DFT results

Q: What does MACE-MPA-0 (machine-learned potential) give for AlB$_{2}$As$_{2}$P (P3m1, trigonal)?
A: The stiffness matrix element C44 is 30.25 GPa, the ν$_{VRH}$ is 0.339, the empirically predicted hardness H$_{V}$ is 5.178 GPa, the longitudinal acoustic velocity (polycrystalline average) is 5.906 km s⁻¹, the polycrystalline shear wave velocity is 2.918 km s⁻¹ and the elastic-constant Debye temperature T$_{D}$ is 388.9 K.

Q: What does PET-OMat-S (machine-learned potential) give for NiCu$_{2}$AuSn$_{2}$ (I4mm, tetragonal)?
A: The stiffness matrix element C44 is 52.01 GPa, the ν$_{VRH}$ is 0.350, the longitudinal acoustic velocity (polycrystalline average) is 3.782 km s⁻¹, the polycrystalline shear wave velocity is 1.817 km s⁻¹ and the elastic-constant Debye temperature T$_{D}$ is 237.0 K.

Q: What does PET-OMat-S (machine-learned potential) give for ZrTiCrC (P-6m2)?
A: The stiffness matrix element C44 is 40.60 GPa.

Q: What does SevenNet-l3i5 (machine-learned potential) give for Sn$_{2}$GeC (P3m1, trigonal)?
A: The stiffness matrix element C44 is 17.83 GPa, the ν$_{VRH}$ is 0.366, the empirically predicted hardness H$_{V}$ is 3.131 GPa, the longitudinal acoustic velocity (polycrystalline average) is 4.096 km s⁻¹, the polycrystalline shear wave velocity is 1.881 km s⁻¹ and the elastic-constant Debye temperature T$_{D}$ is 222.5 K.